{"compound": "Rh2CoF12", "space_group": "R-3", "method": "r²SCAN+U+rVV10", "remark": "the magnetic order is undecided", "net magnetic moment μ [μ_B/atom]": 0.0}
{"compound": "AlSc2", "space_group": "P63/mmc", "method": "r2SCAN", "enthalpy of formation [eV/atom]": -0.4}